Simulation summary

Li3Ag6In (space group P21/m, no. 11) by r2SCAN, from the Fermi surface → mean plasma frequency 5.30 eV